DFT results

PBEsol run on indium gallium aluminum oxide In2GaAlO6 [#146] finished: lowest optical phonon at the zone centre (negative if imaginary) = 138.1 cm⁻¹, mean electronic relative permittivity = 4.431, long-wavelength refractive index (mean over directions) = 2.105, birefringence (extraordinary less ordinary index) = -0.007